Computed values

AlClF2 adsorbed on Al-terminated RuAl(100) by rev-vdW-DF2 (remark: this method missed its lab check on binding energies) => harmonic free energy of adsorption at 10 Pa (200 °C) -1.42 eV, harmonic free energy of adsorption at 10 Pa (300 °C) -1.15 eV, harmonic free energy of adsorption at 10 Pa (400 °C) -0.88 eV
wurtzite gallium(III) nitride, $\mathrm{Si_{Ga}}$–$\mathrm{H_{i}}$, energetically preferred configuration in each charge state by DFT-HSE06 (remark: the pair may not be bound; not checked against measurements) => transition level above the valence band top at a hydrostatic volume change of -1.5% (+2/0) 2.277 eV, transition level above the valence band top at a hydrostatic volume change of +1.5% (+2/0) 2.375 eV, transition level above the valence band top at -2% biaxial strain in the (001) plane (+2/0) 2.161 eV, transition level above the valence band top at +2% biaxial strain in the (001) plane (+2/0) 2.339 eV, transition level above the valence band top at -1% strain under uniaxial stress along [100] in the most favourable orientation (+2/0) 2.260 eV, transition level above the valence band top at +1% strain under uniaxial stress along [100] in the most favourable orientation (+2/0) 2.309 eV
CuAl2 (I4/mcm), randomly placed interstitial C atoms, 2.9 per 100 lattice sites by DFT-PBEsol => shortest distance from C to the nearest C 3.23 Å, shortest distance from C to the nearest Cu 2.47 Å, shortest distance from C to the nearest Al 1.94 Å, shortest distance from Cu to the nearest Cu 2.39 Å, shortest distance from Cu to the nearest Al 2.41 Å, shortest distance from Al to the nearest Al 2.65 Å
zincblende Si$_{0.5}$Ge$_{0.5}$ (F-43m), $\mathrm{Re_{Si}}$, an ordered alloy, charge -1, atom: Si with 4 Ge at 2.40 to 2.41 Å, 3.9 Å from the defect by PBEsol ΔSCF on r2SCAN geometries (remark: such values missed their lab check; one k-point can split like atoms by about 0.3 eV; the frozen core may make Si's shifts 10 to 20% too large) => core-level Si 2p binding-energy shift (relative to the perfect crystal) -0.36 eV
CH$_3$C on Al$_3$Sc(111) with mixed Al/Sc termination, supercell area of 1.16 nm² by r2SCAN+rVV10//rev-vdW-DF2 (remark: not checked against measurements; the surface itself rearranges) => mean formation energy per adsorbate (5.2 per nm², against CH4(g) and H2(g)) 2.13 eV, mean formation energy per adsorbate (6.0 per nm², against CH4(g) and H2(g)) 2.14 eV, mean formation energy per adsorbate (8.6 per nm², against CH4(g) and H2(g)) 2.35 eV, mean formation energy per adsorbate (9.5 per nm², against CH4(g) and H2(g)) 2.39 eV
the gas-phase reaction Al(iPr-amd)I2 → AlHI2 + CH3CH(CH3)NC(CH3)NC(CH3)CH3, iPr-amd: N,N'-diisopropylacetamidinate by CCSD(T)//PBE0-D3(BJ) (remark: not checked against measurements) => reaction enthalpy at 298 K 314.0 kJ/mol
amorphous InGaO_x (In/Ga = 1/1), O atom (bonded to 1 In and 2 Ga; 2.96 Å from the defect) at interstitial H (charge -1; as H on metal; nearest metals Ga at 1.7 Å, In at 2.0 Å, Ga at 2.7 Å, In at 3.3 Å and In at 3.3 Å) by DFT-r2SCAN (remark: not checked against measurements; a learned potential made the glass; usually not the lowest form at this charge; without the cell's charged background, about 0.2 eV higher per unit of positive charge; with the core hole its sign may differ) => initial-state O 1s binding-energy shift (relative to its element's mean in the defect-free film) -0.08 eV, initial-state O 1s binding-energy shift (relative to the same atom without the defect) -0.04 eV
Be-doped anatase TiO$_2$ with 1 Be substituting for Ti and 1 oxygen vacancy per 12 formula units, most stable of the configurations tested, unstressed, monoclinic Cm by r2SCAN+rVV10 (remark: not checked against measurements) => mean bond length of Ti 1.923 Å, shortest bond of Ti 1.766 Å, effective coordination number of Ti 5.5, largest displacement of Ti from its ideal site 0.38 Å, mean bond length of Be 1.661 Å, shortest bond of Be 1.630 Å
Cu(111) (clean surface), Cl atom (in ClSi; bonded to Si) of reacted SiCl2 (split into ClSi (on Cu) and Cl (on Cu)), surface coverage 1.14 nm⁻² by PBEsol ΔSCF on r2SCAN+rVV10 geometries (remark: its lab check passed, but had no case like this; other products may be lower) => core-level Cl 2p3/2 binding energy (from the Fermi level, calibrated to one measured line) 199.15 eV
a shorted capacitor of polar (Pca21) Hf0.5Zr0.5O2 (001) between W(110) electrodes, 8 cation planes thick, ordered alloy, bcc W strained to fit the film, single domain, polarization counted from cubic fluorite, with Si in place of all the outermost cations at its top interface, polarized away from the top interface, at the interface that the polarization points toward by r2SCAN+rVV10 (remark: not checked against measurements; an interface reacted) => areal density of contacts from the film's O to the electrode's W 8.8 per nm², shortest length of contacts from the film's O to the electrode's W 2.02 Å, mean length of contacts from the film's O to the electrode's W 2.09 Å, areal density of contacts from the film's Zr to the electrode's W 15.1 per nm², shortest length of contacts from the film's Zr to the electrode's W 2.82 Å, mean length of contacts from the film's Zr to the electrode's W 3.26 Å
AlMe3 adsorbed on fluorinated α-Al2O3(0001), with 5.1 terminal F and 5.1 bridging F per nm², coverage 0.73 per nm², intact by ωB97M-V//r2SCAN+rVV10 (remark: not checked against measurements; partly dissociated, with a bond stretched by over 18%; counts from the monomer, though the vapour can be largely dimers; at best metastable, as a reacted form is lower in r2SCAN+rVV10) => adsorption energy (negative if bound) -1.69 eV
amorphous In-Ga-Zn oxide (In:Ga:Zn = 1:3:2), O atom (bonded to 2 Ga and 1 Zn; 3.17 Å from the defect) at an O vacancy holding one H (charge +1; as H on metal; the missing O was bonded to 1 In, 1 Ga and 1 Zn; nearest metals Zn at 1.7 Å, Ga at 2.0 Å, In at 2.6 Å, Ga at 3.1 Å and Ga at 3.2 Å) by DFT-r2SCAN (remark: not checked against measurements; a learned potential made the glass; without the cell's charged background, about 0.2 eV higher per unit of positive charge; with the core hole its sign may differ) => initial-state O 1s binding-energy shift (relative to its element's mean in the defect-free film) -0.13 eV, initial-state O 1s binding-energy shift (relative to the same atom without the defect) 0.14 eV